crystal  case  functional  remark  reaction enthalpy at 298 K [kJ/mol]  Gibbs energy of reaction at 100 °C and 1 bar [kJ/mol]  Gibbs energy of reaction at 200 °C and 1 bar [kJ/mol]  Gibbs energy of reaction at 300 °C and 1 bar [kJ/mol]  Gibbs energy of reaction at 400 °C and 1 bar [kJ/mol]
the gas-phase ligand exchange Ru(EtCp)(dmpd) + AlCl3 → Ru(dmpd)Cl + Al(EtCp)Cl2  dmpd: 2,4-dimethylpentadienyl  ωB97M-V//ωB97X-D3(BJ)  not checked against measurements  201.9  188.8  185.8  182.8  179.9